| Compound | System | Functional | Remark | Result |
|---|---|---|---|---|
| one substitutional indium atom on the molybdenum sublattice 1.7 Å below the hexagonal MoSi$_{2}$(10-11) surface terminated by silicon | indium relaxes away from the ideal site | r2SCAN+rVV10 on rescaled rev-vdW-DF2 geometries | the same calculation in rev-vdW-DF2 missed its lab check on pure metals | substitutional impurity formation energy (μ_In set by gaseous InH$_{3}$ minus 3/2 H$_{2}$, μ_Mo by bulk solid Mo) -0.22 eV; segregation energy E$_{seg}$ with respect to the same type of site at a depth of 4.6 Å (negative if this site is favoured) -3.00 eV |
| Mg in place of one Ta atom 3.7 Å below the N-terminated ε-TaN(10-11) surface | - | r2SCAN+rVV10 on rescaled rev-vdW-DF2 geometries | the same calculation in rev-vdW-DF2 missed its lab check on pure metals | formation energy of substitutional Mg on the Ta site (referenced to the elemental solids) 1.32 eV |
| Si-terminated C49-TiSi$_{2}$(021) with one Ti atom 4.5 Å below the surface replaced by Ag | a shortest, c intermediate, b longest axis | BEEF-vdW on rescaled rev-vdW-DF2 geometries | the same calculation in rev-vdW-DF2 missed its lab check on pure metals; the real surface would probably be partly covered by its own adatoms | formation energy of substitutional Ag on the Ti site (referenced to the elemental solids) 4.38 eV |